HSE06 on r²SCAN geometries gives an O atom (bonded to 2 In and 1 Zn; to 1 In and 2 Zn without the defect; 2.77 Å from the defect) at an O vacancy with one H 3.7 Å away (charge -1; as H on metal; the missing O was bonded to 1 In and 2 Zn; the metals nearest to the vacant site are In at 1.7 Å, Zn at 1.8 Å, Zn at 1.9 Å, Zn at 2.5 Å and Zn at 3.2 Å) in amorphous InGaZnO4 of low density (5.24 g/cm³) (remark: such values missed their lab check; a learned potential made the glass; metals trap two of the electrons, and in HSE06 such forms are almost never as stable as charge +1) a ¹⁷O quadrupole coupling constant (C_Q) of 6.26 MHz.
LAK on r²SCAN geometries gives an O atom (bonded to 3 Ga; to 4 Ga without the defect; 3.97 Å from the defect) at interstitial H (charge +1; as a hydroxyl; nearest metals Ga at 2.4 Å, Ga at 2.5 Å, Ga at 2.7 Å, Ga at 3.0 Å and Ga at 3.5 Å) in amorphous Ga2O3 (remark: such values missed their lab check; a learned potential made the glass; includes a lasting rearrangement of the glass) a ¹⁷O quadrupole coupling constant (C_Q) of 5.04 MHz.
r2SCAN meta-GGA gives an O atom (bonded to 2 In, 1 Ga and 1 Zn; 2.82 Å from the defect) at interstitial H (charge -1; as a hydroxyl; nearest metals Zn at 2.3 Å, In at 2.4 Å, In at 2.5 Å, In at 3.0 Å and In at 3.2 Å) in amorphous oxide with a metal composition of In:Ga:Zn = 3:1:1 (remark: such values missed their lab check; a learned potential made the glass; it may ionize in a larger cell; metals trap two of the electrons, and in HSE06 such forms are almost never as stable as charge +1) a ¹⁷O quadrupole coupling constant (C_Q) of -3.42 MHz and a η_Q of 0.67.
r2SCAN meta-GGA predicts that an O atom (bonded to 3 In; 3.92 Å from the defect) at an O vacancy holding one H (charge -1; as H on metal; the missing O was bonded to 2 In and 1 Ga; nearest metals Ga at 1.5 Å, In at 2.0 Å, In at 2.6 Å, In at 3.2 Å and Ga at 3.2 Å) in amorphous indium-gallium oxide (2:1 In:Ga) (remark: such values missed their lab check; a learned potential made the glass; it may ionize in a larger cell; metals trap two of the electrons, and in HSE06 such forms are almost never as stable as charge +1) has a ¹⁷O quadrupole coupling constant (C_Q) of 5.80 MHz and a η_Q of 0.31.
HSE06 on r²SCAN geometries predicts that an O atom (bonded to 4 Zn; 3.22 Å from the defect) at interstitial H (charge -1; as H on metal; nearest metals Zn at 1.7 Å, Zn at 1.7 Å, Zn at 2.6 Å, Zn at 2.7 Å and Zn at 2.9 Å) in amorphous indium-zinc oxide (1:2 In:Zn) (remark: such values missed their lab check; a learned potential made the glass; usually not the lowest form at this charge; includes a lasting rearrangement of the glass) has a ¹⁷O quadrupole coupling constant (C_Q) of -1.90 MHz.
LAK on r²SCAN geometries predicts that an O atom (bonded to 3 In and 1 Zn; 3.64 Å from the defect) at an O vacancy (charge +2; the missing O was bonded to 1 In, 1 Ga and 1 Zn; nearest metals Ga at 2.1 Å, Zn at 2.1 Å, In at 2.2 Å, Ga at 3.1 Å and Ga at 3.3 Å) in amorphous oxide with a metal composition of In:Ga:Zn = 3:2:1 (remark: such values missed their lab check; a learned potential made the glass) has a ¹⁷O quadrupole coupling constant (C_Q) of 2.32 MHz.
HSE06 on r²SCAN geometries gives an O atom (bonded to 2 In and 1 Ga; 3.97 Å from the defect) at interstitial H (charge -1; as H on metal; nearest metals In at 1.8 Å, In at 1.9 Å, Ga at 2.6 Å, Ga at 3.0 Å and Ga at 3.1 Å) in amorphous indium-gallium oxide (1:2 In:Ga) (remark: such values missed their lab check; a learned potential made the glass; usually not the lowest form at this charge; includes a lasting rearrangement of the glass) a ¹⁷O quadrupole coupling constant (C_Q) of 3.45 MHz.
HSE06 on r²SCAN geometries predicts that an O atom (bonded to 3 In and 1 Ga at 2.10 to 2.25 Å) in amorphous indium-gallium oxide (3:1 In:Ga) (pristine structure from quench run 8) (remark: such values missed their lab check; a learned potential made the glass) has a ¹⁷O quadrupole coupling constant (C_Q) of 2.09 MHz.